Crystal	System	Method	Remark	ε(+1/0) relative to the valence band maximum of bixbyite In2O3 [eV]
V_O–2H complex near the a-Al2O3/bixbyite In2O3(001) interface	a-Al2O3 side of interface 1, d = 0.1 Å	DFT (r2SCAN)	one site in one model; a metastable level in HSE06; the same calculation in HSE06 missed its lab check	0.46